DFT results

OH-covered a-SiO₂ with 4.1 OH nm⁻², reaction O-H* + SiH2I2 → O-SiH2I* + HI (first ligand exchange), 1.45 nm² surface cell
functional: rev-vdW-DF2//r2SCAN+rVV10
remark: not checked against measurements; one patch of a glass that a learned potential made
energy of adsorption before reaction, with negative values for bound states: -0.68 eV
E_rxn (separated products vs. separated reactants): -0.37 eV
reaction energy for the lowest-energy site found, between separated reactants and separated products: -0.58 eV
reaction energy from separated reactants to adsorbed products, before desorption: -0.58 eV
desorption energy of the volatile product: 0.21 eV

vapor-phase abstraction reaction of NbBr₅ with hydrogen atoms producing NbBr₄ and HBr
functional: transition-state theory with Eckart tunneling on ωB97M-V//ωB97X-D3(BJ)
remark: not checked against measurements
log10 per-collision reaction probability (HPL, 100 °C): -2.7
log10 per-collision reaction probability (HPL, 200 °C): -2.4
log10 per-collision reaction probability (HPL, 300 °C): -2.2
log10 per-collision reaction probability (HPL, 400 °C): -2.0

amorphous In-Ga-Zn oxide (In:Ga:Zn = 4:2:3), O atom (neighbours Ga at 1.93 Å (which has 4 O), Zn at 1.94 Å (3 O), Zn at 2.00 Å (4 O), Zn at 2.16 Å (4 O); 2.61 Å from the defect) at an O vacancy (charge +2; the missing O was bonded to 2 In and 2 Zn; nearest metals Zn at 2.3 Å, In at 2.5 Å, Zn at 2.6 Å, In at 3.1 Å and In at 3.3 Å)
functional: LAK with a full core hole on r2SCAN geometries
remark: such values missed their lab check; a learned potential made the glass
shift in the O K-edge absorption threshold with respect to the same atom without the defect: -0.29 eV
O K-edge XAS spectral centroid relative to that of the same atom in the absence of the defect: -0.16 eV

β-Si₃N₄(0001) surface with 6.0 NH₂ and 6.0 NH groups per nm², etch step (*N)2(*NH)Si(NH2) + HF(g) + NH3(g) → (*N)(*NH)SiF(NH2) + *NH + NH3(g) (HF breaking the Si-N back bond (to *N), with NH3 as the proton's relay), 1.50 nm² surface cell
functional: HSE06-D3(BJ)//r2SCAN+rVV10
remark: r2SCAN+rVV10 missed its lab check on barriers; a better way to the gas may need less
overall energy barrier, desorption included (largest energy rise from any state to any later state): 1.88 eV

gas-phase reaction Pt(CH2CHCH2)2 → PtH(CH2CHCH2) + CH2CCH2
functional: r2SCAN-D4//PBE0-D3(BJ)
remark: the same calculation in ωB97M-V missed its lab check on main-group barriers; the saddle lies below the separated products; a bond opens before this saddle, over an unknown barrier
transition-state enthalpy relative to reactants at 298 K, one step: 126.0 kJ/mol

gas-phase dissociative ionization e⁻ + VCl3(NHMe) → VCl2(NHMe) + Cl⁺ + 2 e⁻
functional: r2SCAN-D4//ωB97X-D3(BJ)
remark: not checked against measurements
thermodynamic energy threshold E_thr at 0 K: 16.83 eV

H_i in low-density a-InGaZnO₄ (ρ = 5.24 g/cm³), 168-atom cell, configuration 8, Fermi energy at the conduction band edge, ½H₂ reference
functional: DD-PBE0
remark: a learned potential made the glass; not checked against measurements
defect formation energy at the lowest-energy site, q = +1: -0.57 eV
most-stable-site formation energy (charge -1, only hydridic H counted at -1): 0.07 eV

gas-phase dissociative electron attachment e⁻ + SiMeBr2 → SiBr2⁻ + CH3
functional: r2SCAN-D4//ωB97X-D3(BJ)
remark: not checked against measurements
thermodynamic energy threshold E_thr at 0 K: 0.54 eV

t-phase ZrO₂ (space group P42/nmc) with 6.25 cation% Si and 6.25 cation% Ti, cell and ions relaxed to zero stress, single Zr₂₈Si₂Ti₂O₆₄ SQS cell
functional: r2SCAN+rVV10
remark: not checked against measurements; the tetragonal cell is distorted, and is tetragonal only on average
computed band gap (counting any defect levels): 3.29 eV

the Σ51 (117)[1-10] symmetric tilt grain boundary in bcc Mo
functional: PBEsol
remark: the same calculation in r2SCAN missed its lab check
σGB (grain boundary energy): 2.089 J m-2

first transition state in the aqueous cleavage of the Sn-O bond of Sn(OH)3-OGa(OH)2(H2O) (a cluster model of an oxide of In, Ga, Zn or Sn, such as IGZO or ITO) by H2O2 (keeping its O-O bond), 3 further explicit waters, etchant at 1 mol/L, a path on which the metal first binds the new group; at this point: Sn-O forms
functional: ωB97M-V/SMD//B3LYP-D4
Wiberg bond index (WBI) for the Sn-O bond to the departing group: 0.75
IAO charge on the central Sn atom: 1.97 e
IAO-derived partial atomic charge on the O being displaced: -1.01 e
Wiberg bond index (WBI) for the incipient Sn–O bond: 0.05

aqueous conversion of [MnCl3(H2O)2]⁻ (trigonal bipyramidal, sextet) to [MnCl3(H2O)3]⁻ (octahedral, sextet), balancing H2O in the liquid state
functional: r2SCAN-D4/SMD//B3LYP-D4 with no outer waters
remark: not checked against measurements
standard-state Gibbs free energy change (25 °C): 14.8 kJ/mol

polar Pca2_1 Hf₀.₅Zr₀.₅O₂(001) slab between the Ti faces of two TiN(111) electrodes shorted together, 8 cation planes thick, ordered alloy, rock-salt TiN strained to fit the film, abrupt single-domain model, polarization counted from cubic fluorite, with 1 O added for each outermost cation at its top interface, at the bottom electrode
functional: LDA on r2SCAN+rVV10 geometries
remark: the same calculation in r2SCAN+rVV10 missed its lab check; a band edge is near the Fermi level in r2SCAN+rVV10, so carriers may spill into the film; includes any change in the interface's bonding
change in electron Schottky barrier height on polarization reversal (P away from minus toward the electrode): 0.35 eV

amorphous multicomponent oxide with In, Ga and Zn cations in a mole ratio of 10:1:1, O atom (neighbours Zn at 1.95 Å (which has 5 O), In at 2.09 Å (4 O), In at 2.21 Å (6 O); 2.86 Å from the defect) at an O vacancy (charge +1; the missing O was bonded to 3 In and 1 Zn; nearest metals In at 2.2 Å, In at 2.2 Å, Zn at 2.7 Å, In at 2.8 Å and Zn at 3.7 Å)
functional: LAK on r2SCAN geometries
remark: a learned potential made the glass; this form is never the stable one in HSE06
integrated s spin density within the atom's PAW sphere: 0.008 electrons
l = 1 projected spin population in the atom's PAW augmentation sphere: 0.099 electrons

the reaction CH3Cl* → CH3* + Cl* on Si-terminated CoSi2(111)
functional: harmonic transition-state theory on rev-vdW-DF2
remark: this method missed its lab check on barriers
decadic logarithm of the forward rate coefficient in s⁻¹ at 200 °C: 1.5
decadic logarithm of the forward rate coefficient in s⁻¹ at 300 °C: 3.3
decadic logarithm of the forward rate coefficient in s⁻¹ at 400 °C: 4.5
log10 kb (s⁻¹ per site, unit coverages) at 300 °C: -7.4
common logarithm of the reaction probability per molecule striking the surface from the gas at 300 °C: -8.7

the reaction N(CH3)2* → CH3NCH2* + H* on Ru/Si-terminated CsCl-type RuSi(110)
functional: rev-vdW-DF2
dTS(C-H), breaking bond: 1.55 Å
transition-state imaginary-mode wavenumber with immobile slab atoms, sign dropped: 736 cm-1
net adsorbate charge at the transition state from Bader analysis: -0.74 e
zero-point energy contribution to the forward activation barrier: -0.13 eV

CH3NCH adsorbed on Si-terminated C49-TiSi2(021) (axes a < c < b)
functional: rev-vdW-DF2
nearest-neighbour C_ads–Si_surf distance: 1.87 Å
nearest-neighbour N_ads–Ti_surf distance: 2.19 Å
maximum C-H bond length within the adsorbate: 1.11 Å
maximum C-N bond length within the adsorbate: 1.46 Å

the reaction HF* → F* + H* on Si-terminated NiSi2(111)
functional: harmonic transition-state theory on optB88-vdW//rev-vdW-DF2
remark: the same calculation in rev-vdW-DF2 missed its lab check on barriers
decadic logarithm of the forward rate coefficient in s⁻¹ at 200 °C: 7.5
decadic logarithm of the forward rate coefficient in s⁻¹ at 300 °C: 8.2
decadic logarithm of the forward rate coefficient in s⁻¹ at 400 °C: 8.7
log10 kb (s⁻¹ per site, unit coverages) at 300 °C: -5.4
common logarithm of the reaction probability per molecule striking the surface from the gas at 300 °C: -3.8

zincite (zinc oxide), gallium–vacancy defect pair (Ga_Zn–v_Zn), charge 0, spin 1/2, about C1 symmetry, nucleus: Zn with 4 O at 1.97 to 1.98 Å, 3.55 Å from the atom with the most spin
functional: PBEsol on HSE06 geometries
remark: the isotropic part lacks core polarization
⁶⁷Zn isotropic hyperfine interaction A_iso: -3.01 MHz
⁶⁷Zn anisotropic hyperfine constant b (A∥ = a + 2b): -0.47 MHz

chromium-doped ZrO₂ in the polar Pca2_1 phase, Cr on 6.25% of cation sites with compensating V_O on 1.56% of O sites, no applied stress, one quasirandom Zr₃₀Cr₂O₆₃ supercell, single-domain homogeneous reversal, Pbcm-mediated, O crossing from one side of the cation planes to the other
functional: HSE06 on r2SCAN+rVV10 geometries
computed band gap (at the transition state): 3.64 eV

Sn substituting for one Co atom at a depth of 2.1 Å in Al/Co-terminated CoAl(110)
functional: r2SCAN+rVV10 on rescaled rev-vdW-DF2 geometries
remark: the same calculation in rev-vdW-DF2 missed its lab check on pure metals; the slab may have a lower magnetic state; metastable, as a structure with a displaced host atom lies over 1 eV lower
substitution energy (Sn taken from solid α-Sn, Co returned to ferromagnetic solid Co): 2.88 eV
E_seg (vs. equivalent site 4.1 Å deep, negative when this site is preferred): -1.35 eV

neutral Ge–O bond hydrolysis in GeCl₂(OH)–OGeH₃ (GeO₂ cluster model) in water, associative pathway in pure water, 3 extra explicit H2O
functional: PBE0-D3(BJ)/SMD//B3LYP-D4
remark: this method missed its lab check
ΔGRC relative to isolated reactants (T = 25 °C): 11.6 kJ/mol
ΔG_TS1 relative to the sum of the isolated reactants (Ge–O bond making, T = 25 °C): 32.3 kJ/mol
G_rel of the 1st intermediate (adduct, T = 25 °C, referenced to separated reactants): 15.9 kJ/mol
TS2 free energy referenced to the free reactants (H-transfer step, T = 25 °C): 22.8 kJ/mol
Gibbs free energy of the second intermediate (adduct) relative to the separated reactants at 25 °C: 22.8 kJ/mol
relative free energy ΔG of the adduct INT3 at 25 °C with the separated reactants as reference: 19.1 kJ/mol

oxygen ingress at the (100) face of palladium, O coverage 1.6 atoms/nm², from the most stable surface site to the most stable subsurface site up to 2.15 Å deep
functional: rev-vdW-DF2
overall activation energy (no ZPE): 1.35 eV
ZPE-corrected barrier minus uncorrected barrier: 0.01 eV
kinetic prefactor (300 °C): 2.9e+12 s⁻¹

amorphous ternary oxide containing indium and zinc in a mole ratio of 1 to 2, O atom (bonded to 1 In and 3 Zn; 2.75 Å from the defect) at an O vacancy holding two H (charge 0; as two H on metals; the missing O was bonded to 2 In and 2 Zn; nearest metals Zn at 1.9 Å, In at 2.1 Å, In at 2.2 Å, Zn at 3.0 Å and Zn at 3.3 Å)
functional: HSE06 on r2SCAN geometries
remark: such values missed their lab check; a learned potential made the glass
C_Q(¹⁷O): -2.58 MHz